## LiLaSnTe (lithium lanthanum tin telluride) (No. 129)
DFT (PBE) results
magnetic moment per atom: 0.00 μB/atom

## intermetallic KNaCaSn (No. 216)
DFT (r2SCAN) results
magnetic moment per atom: 0.00 μB/atom

## Fe(OH)Cl2·H2O (No. 2)
r2SCAN+rVV10 results
magnetic moment per atom: 0.00 μB/atom

## Ca2CrVO6 (calcium chromium vanadium oxide) (No. 14)
DFT (PBE) results
magnetic moment per atom: 0.00 μB/atom

## Tl2PbSnTe4 (thallium lead tin telluride) (No. 121)
r2SCAN+rVV10 results
magnetic moment per atom: 0.00 μB/atom

## Na2ZnTiO4 (sodium zinc titanium oxide) (No. 4)
DFT (r2SCAN) results
magnetic moment per atom: 0.00 μB/atom

## BaFe2O4 (barium iron oxide) (No. 15)
DFT (r2SCAN) results
magnetic moment per atom: 0.00 μB/atom

## BiPbO2F (No. 6)
DFT (r2SCAN) results
magnetic moment per atom: 0.00 μB/atom